First-principles data

Calculations on WNbCN (P4/mmm) (at the lattice parameters of TiNbCN) with DFT (PBE) yield an average DOS within approximately ±0.2 eV of the Fermi level of 0.534 states/eV per atom. Calculations on Rh2NiCu2Al5 (C2/m) (+1.6% [010] uniaxial strain, lateral dimensions fixed) with RPBE yield an average DOS within approximately ±0.2 eV of the Fermi level of 0.338 states/eV per atom, a strain energy of 2.782 meV/atom and a uniaxial stress (tension positive) of 3.754 GPa. With LDA (VWN), we obtain for EuLi2Ag3 (Cmmm) (remark: doubtful) an average DOS within approximately ±0.2 eV of the Fermi level of 0.816 states/eV per atom and a spin polarisation near the Fermi level of 50.86 %. With DFT-LDA, we obtain for AgInPb2 (P-6m2) an average DOS within approximately ±0.2 eV of the Fermi level of 0.459 states/eV per atom.